DFT results

At the r²SCAN+rVV10 level, charge-compensated Sr-doped tetragonal ZrO2 (P42/nmc) with Sr on 6.25% of cation sites and vacancies on 3.12% of O sites (epitaxial constraint: polar phase (111), biaxial strain -2%, orientation of lowest energy for this phase, 1 SQS, Zr30Sr2O62) (remark: the tetragonal cell is distorted, and is tetragonal only on average) shows a mean Bader charge of Sr of 1.59 e, a mean Bader charge of Zr of 2.69 e and a mean Bader charge of O of -1.35 e.

At the r²SCAN+rVV10 level, Sr-substituted polar orthorhombic HfO2 with Sr on 3.12% of cation sites and 1.56% of the O sites vacant to compensate it (epitaxial constraint: polar phase (111), biaxial strain -3%, orientation of lowest energy for this phase, 1 SQS, Hf31SrO63) shows a mean Bader charge of Sr of 1.58 e, a mean Bader charge of Hf of 2.72 e and a mean Bader charge of O of -1.36 e.